DFT results

Au3AlGa2O6 in #12 was studied in HSE, where its electron band mass equals 0.46 m_0. Within GGA-PBEsol, K2ZrClI3Br2 in #8 (remark: doubtful) is found to have an electron band mass of 1.18 m_0.